compound, system, functional, remark, oxygen-17 quadrupolar coupling C_Q [MHz]
InGaZnO4 with an amorphous structure, "O atom (bonded to 1 In, 1 Ga and 1 Zn; 2.55 Å from the defect) at an O vacancy holding one H (charge -1; as H on metal; the missing O was bonded to 1 Ga and 2 Zn; nearest metals Zn at 1.9 Å, Ga at 2.0 Å, Zn at 2.1 Å, Ga at 2.6 Å and Zn at 2.9 Å)", LAK on r²SCAN geometries, "such values missed their lab check; a learned potential made the glass; metals trap two of the electrons, and in HSE06 such forms are almost never as stable as charge +1; includes a lasting rearrangement of the glass", 4.33
amorphous ternary oxide containing indium and zinc in a mole ratio of 1 to 3, "O atom (bonded to 4 Zn at 1.94 to 2.01 Å), quenched structure 3, no defects", r²SCAN with semicore states, such values missed their lab check; a learned potential made the glass, 1.76